Task: estimate the TASK result for a Si dangling bond (backed by one Ge, one O and one Si) with Sb in place of the Si near the interface of HfO2/SiO2 on Si0.75Ge0.25(001) strained to Si (0.6 Å beneath interface 1 in Si0.75Ge0.25, upper (001) Si0.75Ge0.25–SiO2 interface) (remark: one site in one model; shallow levels aren't counted).
Answer: defect charge q stable over the whole Si0.75Ge0.25 bandgap 0.00 e

Q: What does r2SCAN meta-GGA give for a Si dangling bond (backed by two O and one Si) with added H near the interface of SiO2 on Si0.75Ge0.25(110) strained to Si (1.4 Å into the amorphous SiO2 from interface 1) (remark: one site in one model; shallow levels aren't counted; a lower structure may be missing)?
A: The defect charge q stable over the whole Si0.75Ge0.25 bandgap is 0.00 e.